Computed values

1. monoclinic HfO2 [P21/c], interstitial Ag, net spin 1 μB at charge +2 and 0 μB at charge +1: DFT (r2SCAN) (remark: one vibration describes it poorly; such values missed their lab check) effective phonon frequency ħΩ for charge state +2 in the +2/+1 configuration coordinate diagram 13 meV, S (q = +1, from the q = +2 geometry) 75, effective phonon frequency ħΩ for charge state +1 in the +2/+1 configuration coordinate diagram 15 meV, emission linewidth at 0 K for electron capture by the +2 charge state 0.40 eV
2. α-Al2O3 [R-3c], Ca on the Al site, total spin moment of 1 μB in the 0 charge state and 0 μB in the -1 charge state: hybrid DFT (HSE06) (remark: such values missed their lab check) effective phonon frequency ħΩ for charge state 0 in the 0/-1 configuration coordinate diagram 53 meV, structural relaxation energy of the q = -1 state from the atomic positions of the q = 0 state 1.69 eV, S (q = -1, from the q = 0 geometry) 24, effective phonon frequency ħΩ for charge state -1 in the 0/-1 configuration coordinate diagram 63 meV, emission linewidth at 0 K for electron capture by the 0 charge state 0.86 eV